Calculated properties

Crystal & Space group & System & Method & Remark & low-frequency dielectric constant & expt. \\
\hline
cubic monocalcium silicate perovskite & Pm-3m & +1.5% biaxial strain in the (110) plane & DFT-LDA & - & 22.8 & unstrained CaSiO3 (pseudo-wollastonite (α)): static permittivity 6.82 (ceramic, microwave frequency) \\
ordered Al$_{0.2}$Ga$_{0.8}$Sb$_{0.4}$As$_{0.6}$ & Cm & - & r²SCAN & doubtful & 14.1 & - \\